Compound	Theory	Remark	Schottky barrier Φ_n [eV]	Schottky barrier Φ_p [eV]
film of hexagonal cobalt(0001) on hexagonal InGaO3(0001)	r2SCAN+rVV10 with HSE06 band edges	this method failed a lab check: a barrier's change between two metals on one substrate	1.08	2.22
film of cubic lutetium monosulfide (100) on orthorhombic strontium stannate (010)	r2SCAN+rVV10 with HSE06 band edges	this method failed a lab check: a barrier's change between two metals on one substrate	-0.237	3.81
film of orthorhombic Hf3AlN(010) on cubic calcium oxide (100)	r2SCAN+rVV10 with HSE06 band edges	this method failed a lab check: a barrier's change between two metals on one substrate	0.627	4.69
yttrium monosilicide/gallium antimonide (110) interface	r2SCAN with HSE06 band edges	this method failed a lab check: a barrier's change between two contacts on one III–V crystal; this method failed a lab check: a barrier's change between two nitrides or other such compounds on Si or Ge	0.257	0.280